{"formula": "Al6Ni2Ru", "sg": "No. 164", "xc": "PET-OMat-S (machine-learned potential)", "c44 [GPa]": 33.39, "Hill-averaged Poisson ratio": 0.357, "speed of sound (longitudinal, polycrystalline) [km/s]": 6.012, "shear sound speed (polycrystalline) [km/s]": 2.838, "Debye temperature from elastic wave velocities [K]": 379.1}